4H-SiC [P63mc], Y on Si's site, 4H polytype, quasi-cubic (k) Si site, neutral, 1 unpaired electron, 1e20 defects/cm³, averaged over directions by r2SCAN + T-matrix and Boltzmann transport (remark: this method missed its lab check; leaves out scattering by the defect's spin or reorientation; rough, as its electronic state depends on the k-points) => phonon thermal conductivity at 300 K with the defect's mass mismatch but unchanged force constants 201 W/(m·K), lattice thermal conductivity at 300 K with defect scattering from force-constant changes only 165 W/(m·K)